Calculated properties

According to r²SCAN ΔSCF on r²SCAN+rVV10 geometries, a surface F atom (bonded to 2 Hf; 3.1 Å below the adsorbate-free surface's top heavy atom) beside intact adsorbed MgCp2 on monoclinic HfO<sub>2</sub> (-111) surface after fluorination (18.3 × 10¹⁴ F atoms/cm²) (at a coverage of 0.76/nm²) (remark: its lab check passed, but had no case like this; the surface is metastable, as it has a lower form; partly dissociated, with a bond stretched by over 18%; a bond of the surface opens) has a core-level F 1s binding energy (from the vacuum level of the adsorbate-free surface, calibrated to one measured line) of 693.40 eV.